First-principles data

Within r2SCAN meta-GGA, MgNiSn4 (space group I4/mcm) is found to have a mean Bader charge (Mg) of 1.53 e, a mean Bader charge (Ni) of -0.50 e and a mean Bader charge (Sn) of -0.26 e. Within r2SCAN+rVV10, Rb4PaU3S8 (space group R-3m) is found to have a nearest neighbours (Pa–S) of 2.79 Å, a nearest neighbours (U–S) of 2.82 Å and a nearest neighbours (Rb–S) of 3.29 Å.